Calculated properties

Q: What does rVV10 give for Cr replacing Se (site 2 of 2) in β-SeO2 (space group Pmc21) (1 in 8)?
A: The substitutional energy is -2.57 eV.

Q: What does HSE06 give for S replacing Te (next to 2 Cd and 2 Mg) in MgCd3Te4 (space group Amm2) (1 in 16) (remark: doubtful: it includes the strain energy of another functional's geometry)?
A: The substitutional energy is -0.38 eV.

Task: estimate the r²SCAN result for Pt replacing Pd (next to 2 Cr, 8 Pd and 2 Zn) in CrPd6Zn (space group Pmmm) (1 in 24).
Answer: substitutional energy -0.17 eV

Task: estimate the WC result for Sn substituting for Al (site 1 of 2) in Ga3Al4P7 (space group Imm2) (1 in 8) (remark: doubtful: it includes the strain energy of another functional's geometry).
Answer: substitutional energy 2.02 eV

Q: What does LDA give for Te replacing S in SnS (space group P21/m) (1 in 16) (remark: doubtful: it includes the strain energy of another functional's geometry)?
A: The substitutional energy is 1.11 eV.

Q: What does PET-OMat-S (machine-learned potential) give for Bi replacing Pb in La2PbTiO6 (space group R3) (1 in 4)?
A: The substitutional energy is 0.59 eV.

Task: estimate the MACE-MPA-0 (machine-learned potential) result for Mo replacing Se in beta-InSe (1 in 16) (remark: doubtful: it includes the strain energy of another functional's geometry).
Answer: substitutional energy 4.74 eV

Q: What does PBEsol give for Bi replacing Ti in Ti2NAs (space group P63/mmc) (1 in 16)?
A: The substitutional energy is 7.00 eV.

Task: estimate the PBEsol result for Sn replacing Si in cubic perovskite SrSiO3 (1 in 8).
Answer: substitutional energy 3.46 eV

Q: What does HSE06 give for Nb replacing Mo (next to 6 Ge and 4 Si) in WMo2Ge3Si3 (space group Cm) (1 in 6)?
A: The substitutional energy is -0.11 eV.

Q: What does LDA give for Hf replacing La in LaNi4Si (space group Cmmm) (1 in 6) (remark: doubtful: it includes the strain energy of another functional's geometry)?
A: The substitutional energy is -0.19 eV.

Q: What does PET-OMat-S (machine-learned potential) give for Si replacing Ga (site 1 of 4) in In2Ga4As5Sb (space group Pm) (1 in 8)?
A: The substitutional energy is 1.06 eV.

Q: What does MACE-MPA-0 (machine-learned potential) give for Sb replacing Hg in AgHg2AlS4 (space group I-42m) (1 in 8)?
A: The substitutional energy is 1.11 eV.

Q: What does MACE-MPA-0+D3(BJ) (machine-learned potential) give for Al replacing Sb in Sb2Se2Te (space group R-3m) (1 in 26)?
A: The substitutional energy is -0.76 eV.

Task: estimate the r²SCAN+D3(BJ) result for Sn substituting for Ga in AuGa2 (space group I4/mmm) (under -1% of biaxial strain in the (001) plane, 1 in 16) (remark: doubtful: it includes the strain energy of another functional's geometry).
Answer: substitutional energy 0.38 eV

Task: estimate the LDA result for Mg replacing Na in NaAgF6 (space group R-3) (1 in 4).
Answer: substitutional energy -4.04 eV

Q: What does r²SCAN+rVV10 give for Ni replacing Cu in CuWO3F2 (space group P21/m) (1 in 4)?
A: The substitutional energy is -0.83 eV.

Q: What does PBEsol give for Pb replacing In (site 2 of 2) in Y2ScIn3Se6 (space group C2/m) (1 in 12)?
A: The substitutional energy is 0.74 eV.

Task: estimate the PET-OMat-S (machine-learned potential) result for Se replacing B in Sc3TlB (space group R-3m) (1 in 7).
Answer: substitutional energy -2.45 eV

Q: What does r²SCAN give for Ag substituting for Zn in Mg5Zn (space group Pmmm) (1 in 12)?
A: The substitutional energy is -0.32 eV.

Task: estimate the PET-OMat-S (machine-learned potential) result for Ta replacing Sc in thortveitite (Sc2Si2O7) (space group C2/m) (1 in 6).
Answer: substitutional energy 5.04 eV

Task: estimate the optB88-vdW result for Sb replacing Ru in BaSrRu2O6 (space group I-42m) (1 in 6) (remark: doubtful: it includes the strain energy of another functional's geometry).
Answer: substitutional energy 0.30 eV

Task: estimate the PBEsol result for Sc substituting for Ta (site 2 of 2) in TaIr (space group Pmma) (1 in 12).
Answer: substitutional energy -0.04 eV

Q: What does PBEsol give for Hf replacing Ti in C15 TiCo2 (1 in 8)?
A: The substitutional energy is -0.17 eV.

Q: What does r²SCAN+rVV10 give for Ni replacing Au in AuCu5Zn2 (space group Pbam) (1 in 4)?
A: The substitutional energy is 0.10 eV.

Q: What does HSE06 give for S replacing Sb in Sc4AsSbBi2 (space group P2/m) (1 in 4) (remark: doubtful: it includes the strain energy of another functional's geometry)?
A: The substitutional energy is -1.57 eV.

Task: estimate the HSE06 result for Ca replacing Sn in ζ′-Au5Sn (1 in 4) (remark: doubtful).
Answer: substitutional energy -1.64 eV

Task: estimate the r²SCAN result for Ta replacing Zn in chalcopyrite ZnGeAs2 (1 in 8).
Answer: substitutional energy 2.37 eV

Task: estimate the r²SCAN result for In replacing Sc in Sc4ZrN4 (space group I4/m) (1 in 16).
Answer: substitutional energy 4.46 eV

Q: What does r²SCAN+SOC give for Bi replacing Se in TlAuSe (space group C2/m) (1 in 12) (remark: doubtful: it includes the strain energy of another functional's geometry)?
A: The substitutional energy is 1.41 eV.

Q: What does PET-MAD-S 1.6 (machine-learned potential) give for Po replacing Te (next to 4 Ag and 2 Sb) in Ag3SbTe4 (space group C2/m) (1 in 12)?
A: The substitutional energy is 0.16 eV.

Task: estimate the HSE06 result for vanadium replacing Si in pyrite-type SiN2 (1 in 16) (remark: doubtful: it includes the strain energy of another functional's geometry).
Answer: substitutional energy 1.95 eV